| compound | space group | system | method | remark | cell volume per atom [Å³ per atom] |
|---|---|---|---|---|---|
| Ba₂TiSnO₆ | Pmm2 | +2.4% (100) biaxial strain | rigid-ion Morse (force field) | doubtful | 14 |